DFT results

compound; case; functional; remark; result
Ru monomer at an A step (square microfacet) on Co(0001); -; transition-state theory on r2SCAN+rVV10 with RPBE's prefactor; "this method missed its lab check on barriers; the prefactor is assumed, and may be tenfold off"; "single-path rate of adatom descent at the step via atomic exchange at 25 °C 1.6e+09 s⁻¹; single-path rate of adatom descent at the step via atomic exchange at 100 °C 6.5e+09 s⁻¹; single-path rate of adatom descent at the step via atomic exchange at 250 °C 3.3e+10 s⁻¹; single-path rate of adatom descent at the step via atomic exchange at 400 °C 8.3e+10 s⁻¹"
amorphous ternary oxide containing indium and gallium in a mole ratio of 1 to 1; "O atom (neighbours Ga at 1.89 Å (which has 4 O), In at 2.05 Å (4 O), In at 2.10 Å (5 O); 2.53 Å from the defect) at an O vacancy (charge +2; the missing O was bonded to 3 In and 1 Ga; nearest metals In at 2.2 Å, Ga at 2.3 Å, In at 2.5 Å, In at 2.6 Å and Ga at 3.8 Å)"; HSE06 ΔSCF on r2SCAN geometries; "not checked against measurements; a learned potential made the glass; without the cell's charged background, about 0.2 eV higher per unit of positive charge"; O 1s core-level binding energy shift relative to the O average in the defect-free film 0.98 eV